When orthorhombic Hf2TaO2N3 (Cmcm, orthorhombic) is calculated with HSE06 hybrid DFT, the theoretical band-gap energy is 3.02 eV.